Simulation summary

## Ti3Cu2 [I4/mmm, tetragonal], (110) facet, d_slab = 4.3 Å
DFT (PBEsol) results
surface energy: 1.9 J/m2

## Ga2SSe2 [Cm, monoclinic], (010) facet, d_slab = 9.4 Å
optPBE-vdW results
remark: doubtful: it includes the strain energy of another functional's geometry
surface energy: 0.4 J/m2

## MgY2Se3 [I4/mmm, tetragonal], (110) facet, d_slab = 11.2 Å
PET-OMat-S (machine-learned potential) results
surface energy: 0.4 J/m2

## Zr2IrP [P2_1/m, monoclinic], (010) facet, d_slab = 7.6 Å
SG4 results
remark: doubtful: it includes the strain energy of another functional's geometry
surface energy: 2.1 J/m2

## ScMnGe [I4/mmm], (001) surface, 13.4 Å film
PET-OMat-S (machine-learned potential) results
surface energy: 0.7 J/m2

## MgAgF4 [P21/c], (001) surface, 13.5 Å film
SevenNet-0 (machine-learned potential) results
surface energy: 0.4 J/m2

## Zr2Ge [P4/nmm, tetragonal], (100) facet, d_slab = 9.8 Å
DFT (LDA) results
remark: doubtful: it includes the strain energy of another functional's geometry
surface energy: 2.1 J/m2

## La2Rh [R-3m, rhombohedral], (11-20) facet, d_slab = 6.4 Å
DFT (r2SCAN) results
surface energy: 0.9 J/m2

## YNi4Sn6 [I-42m, tetragonal], (001) facet, d_slab = 4.6 Å
DFT (r2SCAN) results
surface energy: 0.9 J/m2

## LaY2Cu [P4/mmm, tetragonal], (110) facet, d_slab = 9.9 Å
DFT (r2SCAN) results
surface energy: 0.9 J/m2

## CaNiSb2 [P4/nmm, tetragonal], (100) facet, d_slab = 4.3 Å
HISS results
remark: doubtful: it includes the strain energy of another functional's geometry
surface energy: 0.6 J/m2

## CoGeO3 (cobalt metagermanate) [C2/c, monoclinic], (001) facet, d_slab = 4.9 Å
r²SCAN+rVV10 results
remark: doubtful: it includes the strain energy of another functional's geometry
surface energy: 1.3 J/m2

## SrRh2Sn2 [P4/nmm], (100) surface, 9.0 Å film
optPBE-vdW results
remark: doubtful: it includes the strain energy of another functional's geometry
surface energy: 1.0 J/m2

## MoRu2Ni2 [I4mm, tetragonal], (110) facet, d_slab = 5.5 Å
DFT (PBEsol) results
surface energy: 2.9 J/m2

## Zr3Ti3SiAs2 [P-62m, hexagonal], (10-10) facet, d_slab = 17.9 Å
DFT (r2SCAN) results
surface energy: 2.0 J/m2

## CeAl2Ge2 [P-3m1], (11-20) surface, 6.4 Å film
DFT (PBEsol) results
surface energy: 1.1 J/m2